| Compound | Space group | Case | Functional | Remark | Result |
|---|---|---|---|---|---|
| Hf2MoCu | Fm-3m | - | v2-sregTM | - | density of states within about 0.2 eV of the Fermi level 0.699 states/eV per atom; mean Fermi velocity 4.108 10⁵ m/s |
| CaLiN | #131 | - | PBEsol | - | elastic constant C13 34.76 GPa; elastic constant C33 123.9 GPa; elastic constant C44 33.44 GPa; Poisson's ratio (Hill average) 0.258; longitudinal speed of sound in a polycrystal 7.407 km/s; transverse speed of sound in a polycrystal 4.229 km/s |
| Al₂N₄SiZn | #121 | - | PET-MAD-S 1.6 (machine-learned potential) | - | volume 10.3 Å³ per atom |
| BMg₃N₃ | #123 | - | r2SCAN | doubtful | static dielectric constant 13.2 |
| VZrCN | I41md | on the lattice of VNbCN | mBEEF | - | density of states within about 0.2 eV of the Fermi level 0.516 states/eV per atom |
| Bi₂SrZn₂ | #12 | - | HSE12s | - | calculated band gap 0.00 eV |
| Nb₂Pd₃ | #71 | [010] axis strained by +3%, remaining dimensions unchanged | r2SCAN+SOC | - | density of states within about 0.2 eV of the Fermi level 0.720 states/eV per atom; energy relative to the unstrained cell 12.68 meV/atom; uniaxial stress, positive in tension 8.209 GPa |
| CSi₂ | #44 | - | HSE06 | - | density of states within about 0.2 eV of the Fermi level 0.115 states/eV per atom |
| Rb2HfCl2I4 | C2/m | -0.5% uniaxial strain along [100] | vdW-DF-cx | - | calculated band gap 2.21 eV |
| Be₃SeTe₄Zn₂ | #160 | - | HSE06 | - | calculated smallest direct gap 2.207 eV |
| In4AlP4Sb | Imm2 | - | GFN1-xTB (tight binding) | - | volume 26.4 Å³ per atom |
| CsKTlTaSe4 | I222 | - | r2SCAN | - | volume 35.2 Å³ per atom |
| CuNbRh₂ | #225 | - | SevenNet-l3i5 (machine-learned potential) | - | elastic constant C11 186.5 GPa; elastic constant C12 204.4 GPa; elastic constant C44 83.67 GPa |
| MgO₃Zn₂ | #139 | at 6 gigapascals | r2SCAN | - | change in volume -2.987 % |
| Au2HgGeS2Te2 | C2 | - | optPBE-vdW | - | electron effective mass 0.27 electron masses |
| RuSbTa | #216 | +1.2% strain applied along the [001] axis | PET-OMAD-S (machine-learned potential) | - | energy relative to the unstrained cell 1.320 meV/atom; uniaxial stress, positive in tension 1.924 GPa |